First-principles data

hybrid DFT (HSE06) gives CaPdAgSi₂ (100) (space group I-4m2) (t_film = 6.3 Å) (remark: doubtful: it includes the strain energy of another functional's geometry) a surface energy of 1.14 J/m².

r2SCAN+SOC predicts that Rb₂PtTe₂ (100) (space group Immm) (t_film = 10.0 Å) has a surface energy of 0.70 J/m².

DFT (r2SCAN) predicts that CaBe2Ge2-type CeNi₂As₂ (100) (t_film = 4.2 Å) has a surface energy of 0.93 J/m².

DFT-LDA predicts that MnAu₂Ag (100) (space group I-4m2) (t_film = 8.0 Å) (remark: doubtful: it includes the strain energy of another functional's geometry) has a surface energy of 1.55 J/m².